Formula  Case  Functional  Remark  Shortest interatomic distance from Co [angstrom]
added Co atom in a-GeS2  total cell charge -1, mean over cells of the lowest-energy site  r2SCAN  this method missed its lab check; a learned potential made the glass; the guest binds to a flaw of the glass in some cells  2.27
one Co interstitial in carbon-doped oxide (SiCOH) with one in four bridges being CH2  total cell charge +2, mean over cells of the lowest-energy site  r2SCAN  this method missed its lab check; the glass is a bond-switching model  1.98